Computed values

At the HSE06 level, Y2Rh4AlGe3 (P-4m2) shows a formation energy of -1.1 eV/atom.
At the vdW-DF-C09 level, La4SnSe3 (I4/mmm) (remark: doubtful: it includes the strain energy of another functional's geometry) shows a formation energy of -1.8 eV/atom.
According to MACE-MPA-0 (machine-learned potential), TlCu3Se2 (C2/m) has a formation energy of -0.2 eV/atom.
At the PET-MAD-S 1.6+D3(BJ) (machine-learned potential) level, BaLuCuS3 (Cmcm) shows a formation energy of -2.1 eV/atom.
According to LDA, RbSrSb (P4/nmm) (remark: doubtful: it includes the strain energy of another functional's geometry) has a formation energy of -0.8 eV/atom.
At the LDA level, InSnI3 (C2/m) (remark: doubtful: it includes the strain energy of another functional's geometry) shows a formation energy of -0.8 eV/atom.
According to MACE-MPA-0 (machine-learned potential), Co5Ni4Cu2Ag (Cm) has a formation energy of 0.1 eV/atom.
At the r²SCAN+D3(BJ) level, a sheet of TaWS2Se2 (Cm) (1 ML) shows a formation energy of -0.8 eV/atom.
According to HSE06+D3(BJ), a sheet of BiIn3Te6 (P21/m) (1 layer) (remark: doubtful: it includes the strain energy of another functional's geometry) has a formation energy of -0.2 eV/atom.
At the PBEsol level, NaLiTe (Pnma) shows a formation energy of -1.0 eV/atom.
At the GAM level, SrPdIn (P-62m) (remark: doubtful: it includes the strain energy of another functional's geometry) shows a formation energy of -0.4 eV/atom.
At the HSE06 level, La2GaSi3 (Fmmm) shows a formation energy of -0.7 eV/atom.